Q: What does r2SCAN+rVV10 give for C5H4BF3N2O3 in Pca21?
A: The nearest-neighbour C–H distance is 1.08 Å, the nearest-neighbour O–N distance is 1.22 Å, the nearest-neighbour C–N distance is 1.35 Å, the nearest-neighbour B–F distance is 1.38 Å and the NN C–C separation is 1.38 Å.

Q: What does r2SCAN+rVV10 give for K3In2I5 in C2/m?
A: The nearest-neighbour In–I distance is 3.47 Å and the nearest-neighbour K–I distance is 3.48 Å.

Q: What does r2SCAN+rVV10 give for AuSn4P2 in C2/m?
A: The nearest-neighbour Sn–P distance is 2.58 Å and the nearest-neighbour Au–Sn distance is 2.67 Å.

Task: estimate the r²SCAN result for CaIn3Sn2 in Cmmm.
Answer: nearest-neighbour In–Sn distance 3.22 Å and nearest-neighbour Ca–In distance 3.33 Å

Q: What does r²SCAN give for VFe2Ni9 in P4/mmm?
A: The nearest-neighbour Fe–Ni distance is 2.47 Å, the NN Ni–Ni separation is 2.48 Å and the nearest-neighbour V–Ni distance is 2.48 Å.

Task: estimate the r2SCAN+rVV10 result for SrCaZnSbAs in Cmc21.
Answer: nearest-neighbour Zn–As distance 2.57 Å, nearest-neighbour Zn–Sb distance 2.81 Å, nearest-neighbour Ca–As distance 2.89 Å and nearest-neighbour Sr–As distance 3.09 Å

Task: estimate the r²SCAN result for Bi6CdNb3O18 in P1.
Answer: nearest-neighbour Nb–O distance 1.82 Å, nearest-neighbour Bi–O distance 2.12 Å and nearest-neighbour Cd–O distance 2.13 Å

Task: estimate the r²SCAN result for MnRu3 in Imm2.
Answer: nearest-neighbour Mn–Ru distance 2.63 Å and NN Ru–Ru separation 2.63 Å

Task: estimate the r²SCAN result for jalpaite (Ag3CuS2).
Answer: nearest-neighbour Cu–S distance 2.16 Å and nearest-neighbour Ag–S distance 2.57 Å

Q: What does r²SCAN give for Y5Al2Sn in I4/mcm?
A: The NN Al–Al separation is 2.81 Å, the nearest-neighbour Y–Al distance is 3.08 Å and the nearest-neighbour Y–Sn distance is 3.31 Å.

Q: What does r²SCAN give for Ca2YZn2 in P4/mbm?
A: The NN Zn–Zn separation is 2.47 Å, the nearest-neighbour Y–Zn distance is 2.98 Å and the nearest-neighbour Ca–Zn distance is 3.30 Å.

Task: estimate the r²SCAN result for HfTi2Ni2Pd2As4 in Pm.
Answer: nearest-neighbour Ni–As distance 2.40 Å, nearest-neighbour Pd–As distance 2.43 Å, nearest-neighbour Ti–As distance 2.51 Å and nearest-neighbour Hf–As distance 2.66 Å